[r²SCAN with half a core hole] amorphous InGaZnO4 quenched at 3 K/ps, O atom (neighbours Ga at 1.85 Å (which has 4 O), Ga at 2.04 Å (5 O), Ga at 2.19 Å (5 O), In at 2.19 Å (7 O)), defect-free, melt-quenched sample 7, broadened by 1 eV, energy scale aligned to the experimental peak of ZnO (remark: such values missed their lab check; a learned potential made the glass): oxygen K-edge XAS onset (0.25 Mb cross-section threshold) = 532.59 eV, intensity-weighted mean energy of the O K-edge absorption (528–548 eV) = 539.33 eV, O K-edge XAS peak position (1st of 3 peaks) = 534.7 eV, O K-edge absorption peak energy (2nd of 3 peaks) = 541.1 eV, O K-edge XAS peak energy E_peak (3rd of 3) = 544.7 eV